Within PBEsol, the (11-20) surface of MgCd4S5 [R3m] (4.1 Å film) is found to have a surface energy per unit area of 0.40 J/m².
La9In3C2 [P-3m1] was studied in r²SCAN+SOC, where its density of states within about 0.4 eV of the Fermi energy equals 0.756 states/eV per atom.
Within BLYP, Bi_{Te} in MgCd3Te4 [P-43m] (1 in every 16 substituted) (remark: doubtful: it includes the strain energy of another functional's geometry) is found to have a substitution energy E_sub of 1.98 eV.
Within PBEsol, YTi2Co2 [I4/mmm] is found to have a volume per atom of 16.3 Å^3/atom.
The (001) facet of o-ErMnO3 (5.2 Å thin film) was studied in PBEsol+SOC, where its maximum local spin moment equals 3.421 μ_B and its maximum on-site orbital magnetic moment (absolute value) equals 3.189 μ_B.
Mo_{Sc} in 2H-ScCuO2 (1 in every 8 substituted) was studied in PBEsol, where its total spin magnetic moment of the cell equals 3 μ_B and its maximum local spin moment equals 1.765 μ_B.
PtNiAl3 [P21/m] was studied in PET-OMat-S (machine-learned potential), where its bulk modulus B equals 140 GPa.
Within HISS, the (001) facet of V2W5 [C2/m] (6.9 Å thin film) is found to have a calculated band gap of 0.00 eV.
Sn2Si5C [I-4] was studied in GFN1-xTB (tight binding), where its volume per atom equals 20.2 Å^3/atom.
TiRhCuSn [F-43m] was studied in PBEsol, where its formation energy equals -0.48 eV/atom.
Neutral Va_{Ru} (next to 8 Al, 1 Ni and 5 Ru) in Ru3CoNi2Al6 [Amm2] (calculated in a cell of 24 atoms) was studied in MS0, where its density of states within about 0.4 eV of the Fermi energy equals 0.307 states/eV per atom.
Within r2SCAN, RhPd4Ni4 [I4/mmm] is found to have a bulk modulus B of 196 GPa.
S_{O} in anti-CdI2-type Ti2O (1 in every 9 substituted) was studied in LDA, where its substitution energy E_sub equals 4.07 eV.
Si_{Ge} in Ta2Ge [Pnma] (1 in every 8 substituted) was studied in r2SCAN, where its a equals 6.793 Å, its cell parameter along the b axis equals 3.520 Å, its c-axis length equals 8.424 Å, its mean dopant-site bond length (CN = 9) equals 2.671 Å and its change in cell volume per atom equals -0.460 %.
Fe_{Ru} in Ta3Ru [P4/mmm] (1 in every 8 substituted) was studied in PBEsol, where its density of states within about 0.4 eV of the Fermi energy equals 0.580 states/eV per atom, its spin polarization around the Fermi energy equals 3.80 %, its total spin magnetic moment of the cell equals 0.430 μ_B and its maximum local spin moment equals 0.860 μ_B.
O_{F} in cubic perovskite CsSrF3 (1 in every 21 substituted) was studied in HSE06, where its a equals 4.790 Å, its mean dopant-site bond length (CN = 2) equals 2.501 Å and its change in cell volume per atom equals 0.092 %.
Within PBEsol, the (101) facet of CeCoGeH [P4/nmm] (10.4 Å thin film) is found to have a WF of 4.08 eV.
Within PET-OMAD-S (machine-learned potential), AgCu3Al2 [P3m1] is found to have a Voigt–Reuss–Hill shear modulus of 42.30 GPa, an E_VRH of 113.7 GPa, a C11 of 183.1 GPa, a C12 of 105.7 GPa, a C13 of 72.00 GPa and a C33 of 231.0 GPa.
The (001) facet of Ta3Mo [P21/m] (11.0 Å thin film) was studied in EAM (force field), where its surface energy per unit area equals 2.63 J/m².
Within rVV10, a sheet of CdI2 [P-3m1] (1 layer) is found to have an effective mass of electrons of 0.48 mₑ.
Within HSE12, the (001) facet of low-cristobalite BeF2 (5.0 Å thin film) is found to have a valence band maximum below the vacuum level of 11.48 eV.
Within HSE03, the (001) facet of Ca4O3F2 [C2/m] (14.3 Å thin film) is found to have an electron affinity (EA) of 1.00 eV.
Cd2Si2PAs3 [C2] was studied in HSE06, where its effective mass of electrons equals 0.14 mₑ.
Within HSE06, a (110) slab of HfPt2Au (about 12 Å thick, with copper in place of the outermost gold) is found to have a calculated band gap of 0.00 eV.